Simulation summary

w-AlN, Os substituting for Al, spin state with total moment 3 μB for defect charge -2 and 2 μB for defect charge -3 by HISS (remark: this method missed its lab check) => transition level above valence band (-2/-3) 6.00 eV, transition level below conduction band (-2/-3) 0.62 eV
amorphous Ga-Zn oxide (Ga:Zn = 1:1), O atom (neighbours Ga at 1.88 Å (which has 4 O), Ga at 1.92 Å (3 O), Ga at 2.04 Å (5 O); 3.17 Å from the defect) at an O vacancy holding one H (charge 0; as H on metal; the missing O was bonded to 1 Ga and 2 Zn; nearest metals Zn at 1.6 Å, Ga at 1.9 Å, Zn at 1.9 Å, Ga at 3.3 Å and Ga at 3.4 Å) by r2SCAN (remark: a learned potential made the glass; this form is never the stable one in HSE06) => net s spin on the atom (in its PAW sphere) 0.005 electrons, net p spin on the atom (in its PAW sphere) 0.049 electrons
decomposition of HCl* to Cl* and H* on the (111) surface of NiSi2, Si-terminated and precovered with 9.5 Cl per nm², 1.15 nm² surface supercell by r2SCAN+rVV10//rev-vdW-DF2 (remark: not checked against measurements; the surface itself rearranges) => reaction energy (each species adsorbed separately) -0.17 eV
orthorhombic NiSi (Pnma), randomly distributed substitutional Al on Si sites, 12.0 defects per 100 lattice sites, i.e. 24% of the Si sublattice by PBEsol (remark: a cell changed shape, which a film might not allow) => shortest distance from Al to the nearest Al 2.65 Å, shortest distance from Al to the nearest Si 2.58 Å, shortest distance from Al to the nearest Ni 2.31 Å, shortest distance from Si to the nearest Si 2.52 Å, shortest distance from Si to the nearest Ni 2.20 Å, shortest distance from Ni to the nearest Ni 2.47 Å
monoclinic ZrO2, vanadium substituting for Zr, charge -2, spin 3/2, about C1 symmetry, nucleus: V with 6 O at 2.05 to 2.30 Å, part of the defect and with the most spin by r2SCAN on HSE06 geometries (remark: not checked against measurements) => quadrupole coupling eQVzz/h of ⁵¹V 0.98 MHz
hydroxylated monoclinic HfO2(-111), with 2.3 terminal OH and 2.3 bridging OH per nm², reaction O-H* + ZnMe2 → O-ZnMe* + CH4 (first ligand exchange), 1.31 nm² cell by r2SCAN+rVV10 (remark: includes a rearrangement of the surface; the reference surface relaxed to a lower form) => zero-point correction to the adsorption energy before reaction 0.06 eV
held-flat layered hexagonal Al0.75Sc0.25N with 6.25% O substituting on the anion sublattice and 2.08% charge-compensating vacancies on the cation sublattice, film constrained in plane to the (0001) net of the wurtzite phase, equibiaxial strain 0%, alloy modeled by one Al35Sc12N45O3 SQS by PBEsol (remark: not checked against measurements) => energy relative to the wurtzite film 241.7 meV per formula unit
N on O's site near the interface of amorphous Al2O3 on amorphous In3GaZn2O8, 0.1 Å into the amorphous In3GaZn2O8 from interface 1 by HISS (remark: one site in one model; a metastable level in HSE06; the same calculation in HSE06 missed its lab check) => transition level above valence band of amorphous In3GaZn2O8 (+1/0) 1.91 eV
pristine Mo(110), band of the wag of H bonded to Mo and Si (the lower in wavenumber of 2 such; one mode per cell) at the reacting site before the step SiH2Cl* → SiH2* + Cl* (earlier: SiH2Cl2 dissociates at its bond to Cl), 1.1 nm² supercell by r2SCAN+rVV10 (remark: not checked against measurements) => infrared intensity (per cell, field normal to the surface) 0.0 km/mol
near-interfacial V_O defect with one N atom added, a-Al2O3 on a-InGaZn4O7, 2.2 angstroms inside the InGaZn4O7 (amorphous) from interface 1 by r2SCAN (remark: one site in one model; a lower structure may be missing; the defect moves or rebonds away from this site; includes a wider rearrangement of the stack; not checked against measurements) => binding energy (positive if bound) relative to a free N atom (Fermi level at the VBM of amorphous InGaZn4O7) 4.19 eV
alpha-quartz GeO2 (P3121), N substituting for O, μ_tot(q = +2) = 1 μB, μ_tot(q = +1) = 2 μB, q = +1 in a metastable atomic configuration by HSE06 (remark: it has rearranged away from the named sites; the same atoms are lower as another defect; a lower electronic state was found; the carrier changes its orbital on the way; such barriers missed their lab check, and real ones can be far lower) => Marcus capture barrier (electron capture at charge +2) 0.14 eV, classical capture barrier from the configuration-coordinate curves (hole capture at charge +1) 0.21 eV, Marcus capture barrier (hole capture at charge +1) 0.09 eV
a-InGaZnO4, O atom (bonded to 3 In and 1 Ga; to 2 In and 1 Ga without the defect; 3.33 Å from the defect) at interstitial H (charge +1; as a hydroxyl; nearest metals Ga at 2.6 Å, In at 2.7 Å, In at 2.7 Å, Ga at 3.0 Å and Zn at 3.4 Å) by HSE06 on r2SCAN geometries (remark: such values missed their lab check; a learned potential made the glass; includes a lasting rearrangement of the glass) => quadrupole coupling C_Q of ¹⁷O 3.81 MHz
reaction Ir(cod)(Cp)* + H* → Ir(cod)* + CpH* on Ir(211) precovered with 5.5 H per nm², 1.82 nm² cell, cod: 1,5-cyclooctadiene by harmonic transition-state theory on r2SCAN+rVV10//rev-vdW-DF2 (remark: the same calculation in rev-vdW-DF2 missed its lab check on clean surfaces' barriers; an adsorbate's ring lies on the surface, and has nearly left its metal; the barrier may be far too high, as the path may not begin at the reactant's lowest pose; the path may rise further; the barrier may be too low, as DFT didn't follow the whole path; only an estimate, as no saddle converged; may be too fast, as any rise to the separated fragments isn't counted) => log10 of the forward rate constant in s⁻¹ (200 °C, per site at unit coverages) -6.7, log10 of the forward rate constant in s⁻¹ (300 °C, per site at unit coverages) -3.2, log10 of the forward rate constant in s⁻¹ (400 °C, per site at unit coverages) -0.6
interstitial H in amorphous In-Ga-Sn oxide (In:Ga:Sn = 1:1:1), mean over sites by HSE06 (relaxed in HSE06) (remark: a learned potential made the glass; probably too shallow; leaves out levels buried in the valence band, so may be too shallow) => filled Kohn-Sham level of H relative to the conduction band minimum (charge -1) -1.90 eV
Si(100)-(2×1), with one H on each dimer atom, band of the rock of CH3 bonded to C (mixed with the rock of CH2 bonded to two C; rock of CH2 bonded to C and Si; one mode per cell) at the reacting site after the step Si-H* + Si(nPr)Cl3 → Si-Si(nPr)Cl2* + HCl, 1.2 nm² cell by rev-vdW-DF2 (remark: not checked against measurements; the product may have lower forms) => infrared intensity (per cell, field normal to the surface) 0.9 km/mol
bare W(110) surface, surface W atom (bonded to 10 W, and to Si of the adsorbate; level with the adsorbate-free surface's top heavy atom) beside the adsorbed product of the step SiCl4 → SiCl3* + Cl*, 0.88 nm⁻² coverage by PBEsol ΔSCF on r2SCAN+rVV10 geometries (remark: its lab check passed, but had no case like this; the product may have lower forms) => core-level W 4f7/2 binding energy (from the Fermi level, calibrated to one measured line) 30.91 eV, core-level W 4f7/2 binding-energy shift (relative to the substrate's own line) -0.48 eV
bilayer of GaSe-type GaInSe2 (Se-In-Ga-Se from the bottom) on ZrSe2 in AbC AbbA stacking, stacking written from the bottom layer up, anion sites capitalized, lattice mismatch fully accommodated by strain by HSE06 on r2SCAN+rVV10 geometries (remark: not checked against measurements) => valence band maximum relative to the vacuum above (at Γ) -5.989 eV, share of the valence band maximum on layer 1 from the bottom 98 %, share of the valence band maximum on layer 2 from the bottom 2 %, conduction band minimum relative to the vacuum above (at M) -4.665 eV, share of the conduction band minimum on layer 1 from the bottom 99 %, share of the conduction band minimum on layer 2 from the bottom 1 %
O vacancy in the vicinity of the a-HfO2/a-La2O3 interface, a-La2O3 side, 0.5 Å from interface 1, local coordination 1 Hf + 3 La by r2SCAN (remark: one site in one model; the same calculation in HSE06 missed its lab check) => effective correlation energy U (charge 0) 0.45 eV, effective correlation energy U (charge -1) 0.34 eV
cubic Al4Sb3As (P-43m), N substituting for As, ordered alloy, at the chemical-potential limit that minimizes the defect formation energy, μ_N = -2.87 eV and μ_As = -0.74 eV referenced to the elements by r2SCAN+rVV10 with HSE06 band edges (remark: the defect may not keep this charge in a larger cell; not checked against measurements) => formation energy with Fermi level at valence band top (charge +2) 3.90 eV, formation energy with Fermi level at valence band top (charge +1) 3.31 eV, formation energy with Fermi level at valence band top (charge -1) 4.40 eV, formation energy with Fermi level at valence band top (charge -2) 6.24 eV
Sb-doped anatase TiO2 (4 Sb on Ti sites and 1 Ti vacancy per 12 formula units), most stable configuration found, fully relaxed cell, P1 symmetry by r2SCAN+rVV10 (remark: not checked against measurements) => shortest lattice constant 3.848 Å, middle lattice constant 3.860 Å, longest lattice constant 9.582 Å, volume per formula unit 35.58 Å³, largest displacement from an ideal site 0.30 Å
tetragonal rutile SnO2, Re substituting for Sn, charge +2, spin 1/2, about D2h symmetry by HSE06 => net spin on all the O atoms 0.17 electrons, net spin on all the Re atoms 0.77 electrons, net spin on all the Sn atoms 0.06 electrons
gas-phase conversion of GeCl2I2 to GeClI3 via protonolysis by HI with release of HCl by ωB97M-V//ωB97X-D3(BJ) (remark: this method missed its lab check on activation energies) => activation enthalpy at 298 K (from separated reactants, singlet path) 138.8 kJ/mol
freestanding Hf0.5Zr0.5O2 membrane with (-111) faces and 6 cation layers, derived from the monoclinic P21/c polymorph, Hf and Zr in alternate planes, 2×1 cell, bare, doped with 1 Si for Hf per 88 Å² cell, dopants in the second cation layer by r2SCAN+rVV10 (remark: not checked against measurements; the k-mesh can miss a band edge) => ionisation energy (face near the dopants) 6.65 eV, ionisation energy (far face) 6.83 eV, electron affinity (face near the dopants) 2.79 eV, electron affinity (far face) 2.98 eV, calculated band gap (counting any surface states) 3.86 eV
α-quartz SiO2, Na in an interstitial position, C1 defect of charge +1, with weakly broken C2 symmetry by r2SCAN => mean distance from Na to 2 O neighbours (for the defect's Na) 2.164 Å, net spin moment 0 μB